First-principles data

Si(100)-2×1 surface with one NH₂ and one H per dimer and all NH₂ groups aligned on one side of the row, reaction N-H* + MgCp2 → N-Mg(C5H5)* + CpH (first ligand exchange), 1.18 nm² surface cell / rev-vdW-DF2//r²SCAN+rVV10 (remark: not checked against measurements; a ligand has slipped in that state) / adsorption energy before reaction (negative if bound): -0.93 eV
α-cristobalite SiO₂(101) terminated by 4.9 non-geminal single silanol groups per nm², reaction O-SiCl3* + H → O-SiCl2* + HCl (ligand's removal by a hydrogen atom; following O-H* + SiCl4 → O-SiCl3* + HCl; the grafted Si is bonded to one O of the surface), surface cell area 1.63 nm² / HSE06-D3(BJ)//r²SCAN+rVV10 (remark: not checked against measurements) / adsorption energy before reaction (negative if bound): -0.05 eV / reaction energy (from the separated reactants to the separated products): 0.31 eV / reaction energy (from the separated reactants to the adsorbed products, before desorption): -0.02 eV / desorption energy of the gaseous product: 0.33 eV